Calculated properties

In4BiSb2Se in I-42m
functional: DFT (PBEsol)
E_f: -0.07 eV atom⁻¹

BaAg2GeS4 in I222
functional: r²SCAN+rVV10
calculated energy band gap: 1.03 eV
observed: BaAg2GeS4 (tetragonal, I-42m): band gap = 2.02 eV

Sn2Ta3SbO12 in P1
functional: DFT (PBEsol)
conduction-band effective mass: 0.85 m₀

Be2Sn2PAs3 in C2
functional: HSE06 hybrid DFT
E_f: -0.27 eV atom⁻¹

W2GaC in R3m, +2.4% biaxial strain in the (0001) plane
functional: HSE06 hybrid DFT
remark: without LO-TO splitting
highest phonon wavenumber at q = 0 (without LO–TO splitting): 643 cm⁻¹

Ti3N in R-3c
functional: PET-MAD-S 1.6 (machine-learned potential)
elastic constant C44: 88.16 GPa
VRH Poisson's ratio: 0.298
speed of sound (longitudinal, polycrystalline): 7.556 km s⁻¹
speed of sound (shear waves, polycrystal): 4.052 km s⁻¹
elastic-constant Debye temperature TD: 561.9 K

CdHgSeS in Cc
functional: r2SCAN meta-GGA
E_f: -0.51 eV atom⁻¹

PtPd2 in Cmcm, -3% uniaxial strain along [001]
functional: PET-OMat-S (machine-learned potential)
remark: without LO-TO splitting
highest phonon wavenumber at q = 0 (without LO–TO splitting): 209 cm⁻¹

K2ScBiTe4 in P2/m
functional: DD-r²SCANH
calculated energy band gap: 2.37 eV

Pb3CdSe2Te2 in R3m
functional: HSE06 hybrid DFT
calculated smallest direct gap: 1.028 eV

ZrSnO4 in Cmmm, at 8 GPa
functional: QSGW
calculated smallest direct gap: 5.440 eV

Au2CrO2 in P-3m1, -0.5% biaxial strain in the (0001) plane
functional: DFT (PBEsol)
remark: without LO-TO splitting
highest phonon wavenumber at q = 0 (without LO–TO splitting): 549 cm⁻¹

CaSiP2O8 in C2/m
functional: TPSSh
calculated energy band gap: 6.95 eV

Lu2Pd2Ge in Immm
functional: HSE06 hybrid DFT
D(E) averaged from about 0.2 eV below to about 0.2 eV above EF: 0.439 states/eV per atom

Cu2ZnI2Cl2 in Cmm2
functional: r2SCAN meta-GGA
ρ_calc: 4.645 g/cm³
average distance from each atom to its closest neighbor: 2.408 Å
cell length a: 8.126 Å
unit cell dimension b: 8.502 Å
c: 5.352 Å
average distance d_avg from I to the 3 nearest atoms: 2.590 Å

Na2SiP2 in Ibam
functional: HSE06 hybrid DFT
calculated energy band gap: 1.59 eV

SrCuH3 in Cmc2_1, at 10 GPa
functional: HISS
calculated smallest direct gap: 2.828 eV

GeSi2 in I4_1/amd, +2.4% biaxial strain in the (001) plane
functional: DFT (PBEsol)
volume: 21.4 Å³/atom

TiCu2Pd in P4/mmm
functional: optB86b-vdW
D(E) averaged from about 0.4 eV below to about 0.4 eV above EF: 1.301 states/eV per atom
near-EF spin polarization: 21.39 %
maximum local spin moment: 0.715 Bohr magnetons

V2Pt3Zn in P4/mmm, +0.75% uniaxial strain along [001]
functional: r2SCAN meta-GGA
remark: without LO-TO splitting
highest phonon wavenumber at q = 0 (without LO–TO splitting): 305 cm⁻¹

VIr in P2_1/m
functional: HSEsol
calculated energy band gap: 0.00 eV

L10 NiFe
functional: EAM (force field)
lowest optical phonon frequency at Γ (imaginary shown as negative): 199.9 cm⁻¹

IrPd in P4/mmm
functional: vdW-DF
remark: without LO-TO splitting
highest phonon wavenumber at q = 0 (without LO–TO splitting): 186 cm⁻¹

Zn2HgSbI3 in Pm
functional: DFT (PBEsol)
elastic-constant Debye temperature TD: 111.5 K